First-principles data

When Hf3TaMo4C8 (P2/m) is calculated with r²SCAN, the crystal density is 11.23 g cm⁻³, the energy above the lowest-energy combination of other phases is 38 meV atom⁻¹, the E_coh is 7.46 eV per atom and the total density of states (TDOS) at E_F is 0.18 per eV per atom.